compound & symmetry & case & method & remark & result \\
\hline
Mn3Co & P63/mmc & - & mBEEF & - & density of states within about 0.4 eV of the Fermi level 1.099 states/eV per atom \\
Zr₆Fe₇ & R3̄m & (101̄1) surface plane, 4.2 Å film & r2SCAN & - & density of states within about 0.2 eV of the Fermi level 1.026 states/eV per atom; spin polarisation near the Fermi level -30.50 %; largest spin moment on one atom 2.704 μB \\
LaCu₇O₁₂ & Im3̄ & Cd_Cu (6-fold site), 1 in 14 & r2SCAN+rVV10+SOC & - & density of states within about 0.4 eV of the Fermi level 0.354 states/eV per atom \\
LaFe & R3̄m & - & r2SCAN & doubtful: it relaxed to a cell whose proportions differ from the given one's by over 8% & bulk modulus 19 GPa \\